DFT results

transition-state theory on ωB97M-V//r²SCAN+rVV10 (no better than guessing on published processes) run on Si(110), with one H on each top Si atom versus methylated amorphous SiO2 (a model of SiOCH), with 2.8 Si-CH3 and 1.4 OH per nm², initial uptake of tricarbonyl(2,3-dimethylbutadiene)ruthenium with no inhibitor, under 10 Pa of precursor (remark: r2SCAN+rVV10 missed its lab check on sticking probabilities; first steps on ideal surfaces, not a film's selectivity; one patch of a glass that a learned potential made; the slab may have a lower form; this approach missed its lab check on selectivity; uptake on SiOCH may be too low) finished: log10 of the uptake rate on Si(110):H relative to that on SiOCH, 150 °C = -3.9